DFT results

Mg₁₆Al₁₂S (space group R3m) | r2SCAN | nearest-neighbour Mg–S distance 2.52 Å | first-neighbor distance r(Al–Al) 2.65 Å | nearest-neighbour Mg–Al distance 2.85 Å | first-neighbor distance r(Mg–Mg) 2.99 Å
Ca₂CuAu₃Zn₄ (space group P-4m2) | r2SCAN | nearest-neighbour Au–Zn distance 2.54 Å | nearest-neighbour Cu–Zn distance 2.54 Å | nearest-neighbour Ca–Au distance 3.16 Å
europium monosilicide (EuSi) (space group Cmcm) | r2SCAN | first-neighbor distance r(Si–Si) 2.45 Å | nearest-neighbour Eu–Si distance 3.14 Å
MgPd₅Au₆ (space group Cmmm) | r2SCAN | nearest-neighbour Pd–Au distance 2.81 Å | nearest-neighbour Mg–Au distance 2.83 Å